Computed values

With HSE06 on r2SCAN geometries, we obtain for a Zn atom (bonded to 4 O; 3.45 Å from the defect) at an O vacancy (charge +2; the missing O was bonded to 4 Zn; nearest metals Zn at 2.1 Å, Zn at 2.4 Å, Zn at 2.5 Å, Zn at 3.1 Å and Zn at 3.2 Å) in amorphous indium-zinc oxide (1:5 In:Zn) (remark: such values missed their lab check; a learned potential made the glass; includes a lasting rearrangement of the glass) a zinc-67 quadrupolar coupling C_Q of -15.3 MHz.
Calculations on a Zn atom (bonded to 4 O; 3.29 Å from the defect) at interstitial H (charge -1; as a hydroxyl; nearest metals Zn at 2.4 Å, Zn at 2.4 Å, Ga at 2.5 Å, Zn at 2.9 Å and Zn at 3.1 Å) in amorphous gallium-zinc oxide (1:2 Ga:Zn) with r²SCAN (remark: such values missed their lab check; a learned potential made the glass; metals trap two of the electrons, and in HSE06 such forms are almost never as stable as charge +1; includes a lasting rearrangement of the glass) yield a zinc-67 quadrupolar coupling C_Q of 18.4 MHz and an asymmetry parameter η of the electric field gradient tensor of 0.12.